DFT results

1. CdGa4Sb4Se in R3m, no. 160: HSE06 computed band gap 0.80 eV
2. Ca2PF in Pmmn, no. 59: GW (G0W0@r2SCAN) computed band gap 2.56 eV